ωB97X-D3(BJ) run on gaseous MoO2FCl⁺, doublet, cation of: chlorofluorodioxomolybdenum finished: minimum Hirshfeld spin population on any O atom = 0.28, highest oxygen atomic spin population (Hirshfeld) = 0.87, Hirshfeld atomic spin population of fluorine = -0.01, Hirshfeld atomic spin population of chlorine = -0.01
ωB97X-D3(BJ) run on gaseous MoO2Cl2(AsH3)⁺, doublet, cation of: (arsine)dichlorodioxomolybdenum finished: minimum Hirshfeld spin population on any O atom = 0.03, highest oxygen atomic spin population (Hirshfeld) = 0.13, unpaired spin population on each chlorine from Hirshfeld analysis = 0.00, Hirshfeld spin population on the arsine ligand = 0.81
ωB97X-D3(BJ) run on gaseous MoO2H2⁺, doublet, rearranged, cation of: dihydridodioxomolybdenum finished: minimum Hirshfeld spin population on any O atom = -0.02, highest oxygen atomic spin population (Hirshfeld) = 0.08, minimum Hirshfeld spin population on any H atom = 0.00, highest hydrogen atomic spin population (Hirshfeld) = 0.01